Computed values

Calculations on Ca2Be4Ge3B6 in P4/mmm with PBE yield a formation enthalpy of -0.2 eV per atom.